YScAuAg [F-43m], (110) surface, 4.9 Å film by DFT (r2SCAN) (remark: doubtful) => near-Fermi-level density of states (DOS, window half-width ≈ 0.2 eV) 0.960 states/eV per atom
Ag$_{4}$Pd$_{5}$(100) surface [I4/mmm, #139], slab thickness = 16.8 Å by DFT (PBEsol) => near-Fermi-level density of states (DOS, window half-width ≈ 0.2 eV) 0.683 states/eV per atom
CrNb$_{4}$Si$_{3}$(101) surface [I4/mcm, #140], slab thickness = 4.4 Å by HISS => near-Fermi-level density of states (DOS, window half-width ≈ 0.2 eV) 0.342 states/eV per atom
AuPtCa$_{4}$, (101)-cut slab, thickness ≈ 12 Å, indexed as {111} in the underlying cubic cell by HLE17 => near-Fermi-level density of states (DOS, window half-width ≈ 0.2 eV) 0.397 states/eV per atom
InTi$_{3}$ [Fm-3m, #225] by hybrid DFT (HSE06) => near-Fermi-level density of states (DOS, window half-width ≈ 0.2 eV) 0.512 states/eV per atom, spin polarization P close to the Fermi level -11.35 %, highest spin moment of any atom 1.699 μ_B
AuRh$_{2}$Y$_{4}$(10-11) surface [R-3m, #166], slab thickness = 4.1 Å by optB88-vdW (remark: doubtful) => near-Fermi-level density of states (DOS, window half-width ≈ 0.2 eV) 0.909 states/eV per atom
Ca$_{3}$Sr$_{2}$Ba(110) surface [P4/mmm, #123], slab thickness = 13.0 Å by DFT (PBEsol) (remark: doubtful) => near-Fermi-level density of states (DOS, window half-width ≈ 0.2 eV) 1.477 states/eV per atom
RhIrW$_{2}$(100) surface [I4/mmm, #139], slab thickness = 9.7 Å by DFT-LDA => near-Fermi-level density of states (DOS, window half-width ≈ 0.2 eV) 0.823 states/eV per atom
IrCoLaGe$_{2}$ [I-4m2, #119] by DFT (r2SCAN) => near-Fermi-level density of states (DOS, window half-width ≈ 0.2 eV) 0.428 states/eV per atom
PdRu$_{5}$Zr$_{6}$(001) surface [Immm, #71], slab thickness = 13.8 Å by DFT (r2SCAN) => near-Fermi-level density of states (DOS, window half-width ≈ 0.2 eV) 0.608 states/eV per atom
ZnNiPdBa(11-20) surface [R3m, #160], slab thickness = 8.6 Å by N12 => near-Fermi-level density of states (DOS, window half-width ≈ 0.2 eV) 0.531 states/eV per atom
Pd$_{3}$Sb$_{2}$(010) surface [Ibam, #72], slab thickness = 21.7 Å by r2SCAN+rVV10 => near-Fermi-level density of states (DOS, window half-width ≈ 0.2 eV) 0.377 states/eV per atom